DFT results

## cubic scandium sesquioxide, F substitutional on O paired with a F substitutional on O, lowest-energy configuration for each charge state
HSE06 results
remark: not checked against measurements
change in formation energy at a hydrostatic volume change of -1.5% (charge 0): 90 meV
change in formation energy at a hydrostatic volume change of +1.5% (charge 0): -92 meV
change in formation energy at -2% biaxial strain in the (001) plane in the most favourable orientation (charge 0): 53 meV
change in formation energy at +2% biaxial strain in the (001) plane in the most favourable orientation (charge 0): -178 meV
change in formation energy at -1% strain under uniaxial stress along [110] in the most favourable orientation (charge 0): 8 meV
change in formation energy at +1% strain under uniaxial stress along [110] in the most favourable orientation (charge 0): -58 meV

## bixbyite diindium trioxide in #206, Ga substitutional on In paired with an interstitial F atom, lowest-energy configuration for each charge state
HSE06 results
remark: the supercell may bias an open shell's anisotropy; not checked against measurements
change in formation energy at a hydrostatic volume change of -1.5% (charge 0): -5 meV
change in formation energy at a hydrostatic volume change of +1.5% (charge 0): 2 meV
change in formation energy at -2% biaxial strain in the (001) plane in the most favourable orientation (charge 0): -31 meV
change in formation energy at +2% biaxial strain in the (001) plane in the most favourable orientation (charge 0): -32 meV
change in formation energy at -1% strain under uniaxial stress along [110] in the most favourable orientation (charge 0): -41 meV
change in formation energy at +1% strain under uniaxial stress along [110] in the most favourable orientation (charge 0): -55 meV